Simulation summary

Compound; Case; Functional; Remark; Result
Si–C bond cleavage in the low-k organosilicate cluster model Si(OH)2F–CH3 by F⁻ with NH4⁺ in aqueous solution; 3 extra explicit H2O, [preassociated etchant] = 1 M, associative mechanism; r²SCAN-D4/SMD//B3LYP-D4; "this method missed its lab check; the change with temperature is unreliable"; log₁₀(k_TST/s⁻¹) per bond (80 °C, [preassociated etchant] = 1 M) -11.4
splitting of the Ge-Ge bond by HF under aqueous conditions in the GeH2(GeH3)-GeH3 cluster representing germanium; 1 explicit waters beyond the reactants, c(etchant) = 1 mol/L, direct, no adduct; PBE0-D3(BJ)/SMD//B3LYP-D4; "this method missed its lab check; the change with temperature is unreliable; ωB97M-V's barriers for Ge and SiGe are far above those from measured etch rates"; decadic logarithm of the Eyring–Polanyi rate per bond in s⁻¹ at 80 °C with etchant at 1 mol dm⁻³ -17.7